Calculated properties

| formula | space group | theory | net magnetic moment [μB/atom] |
|---|---|---|---|
| KNiVO4 | No. 33 | r²SCAN | 0.00 |